Computed values

When AuPt2Hf in I4/mmm is calculated with PET-MAD-S 1.6 (machine-learned potential), the G_H is 78.19 GPa, the polycrystalline Young's modulus (Hill) is 205.3 GPa, the elastic stiffness c11 is 254.1 GPa, the elastic stiffness c12 is 150.3 GPa, the elastic stiffness c13 is 141.4 GPa and the elastic stiffness c33 is 270.4 GPa.

When PbSi5C6 in P-4m2 is calculated with PET-OMat-S (machine-learned potential), the G_H is 145.4 GPa, the polycrystalline Young's modulus (Hill) is 344.1 GPa, the elastic stiffness c11 is 417.2 GPa, the elastic stiffness c12 is 22.09 GPa, the elastic stiffness c13 is 107.6 GPa and the elastic stiffness c33 is 321.5 GPa.

When FeV3Ta2 in R-3m is calculated with PET-OMat-S (machine-learned potential), the G_H is 82.83 GPa, the polycrystalline Young's modulus (Hill) is 218.8 GPa, the elastic stiffness c11 is 303.9 GPa, the elastic stiffness c12 is 141.3 GPa, the elastic stiffness c13 is 156.0 GPa and the elastic stiffness c33 is 316.1 GPa.

We ran PET-OMat-S (machine-learned potential) on ZrBi2O5 in Cmc2_1 and found that its G_H is 29.19 GPa, its polycrystalline Young's modulus (Hill) is 60.10 GPa, its Hill-averaged Poisson ratio is 0.029, its isotropic aggregate V_P is 2.920 km s⁻¹, its speed of sound (shear waves, polycrystal) is 2.034 km s⁻¹ and its Debye characteristic temperature from elastic data is 254.3 K.

We ran MACE-MPA-0 (machine-learned potential) on Hg2Cd3Se4Te in Cm and found that its G_H is 13.26 GPa, its polycrystalline Young's modulus (Hill) is 35.59 GPa, its Hill-averaged Poisson ratio is 0.342, its isotropic aggregate V_P is 2.992 km s⁻¹, its speed of sound (shear waves, polycrystal) is 1.465 km s⁻¹ and its Debye characteristic temperature from elastic data is 154.7 K.

We ran MACE-MPA-0+D3(BJ) (machine-learned potential) on Zn3CdMgO5 in R3m and found that its G_H is 33.15 GPa, its polycrystalline Young's modulus (Hill) is 91.13 GPa, its elastic stiffness c11 is 178.0 GPa, its elastic stiffness c12 is 91.37 GPa, its elastic stiffness c13 is 85.70 GPa and its elastic stiffness c33 is 209.3 GPa.

We ran DFT (PBEsol) on Al2Ga4Sb3P3 in P3m1 and found that its G_H is 35.80 GPa, its polycrystalline Young's modulus (Hill) is 90.26 GPa, its elastic stiffness c11 is 112.8 GPa, its elastic stiffness c12 is 38.80 GPa, its elastic stiffness c13 is 29.90 GPa and its elastic stiffness c33 is 144.2 GPa.

When In2CF2 in P-3m1 is calculated with DFT-LDA, the G_H is 58.52 GPa, the polycrystalline Young's modulus (Hill) is 153.8 GPa, the elastic stiffness c11 is 222.7 GPa, the elastic stiffness c12 is 85.22 GPa, the elastic stiffness c13 is 109.8 GPa and the elastic stiffness c33 is 182.9 GPa.

We ran PET-OMAD-S (machine-learned potential) on BaCaCdAg in Amm2 and found that its G_H is 9.82 GPa, its polycrystalline Young's modulus (Hill) is 25.80 GPa, its Hill-averaged Poisson ratio is 0.314, its isotropic aggregate V_P is 2.653 km s⁻¹, its speed of sound (shear waves, polycrystal) is 1.381 km s⁻¹ and its Debye characteristic temperature from elastic data is 144.8 K.

We ran DFT (PBEsol) on SnIn2CdN4 in I-42m and found that its G_H is 50.19 GPa, its polycrystalline Young's modulus (Hill) is 133.8 GPa, its elastic stiffness c11 is 170.2 GPa, its elastic stiffness c12 is 114.5 GPa, its elastic stiffness c13 is 115.4 GPa and its elastic stiffness c33 is 166.0 GPa.

We ran GFN1-xTB (tight binding) on Sn3GeSi6 in R3m and found that its G_H is 27.16 GPa, its polycrystalline Young's modulus (Hill) is 71.95 GPa, its elastic stiffness c11 is 102.4 GPa, its elastic stiffness c12 is 48.94 GPa, its elastic stiffness c13 is 45.46 GPa and its elastic stiffness c33 is 133.3 GPa.

We ran DFT (PBEsol) on Ag4Si in Im-3m and found that its G_H is 35.22 GPa, its polycrystalline Young's modulus (Hill) is 93.25 GPa, its elastic stiffness c11 is 133.3 GPa, its elastic stiffness c12 is 65.60 GPa, its elastic stiffness c44 is 36.18 GPa and its Hill-averaged Poisson ratio is 0.324.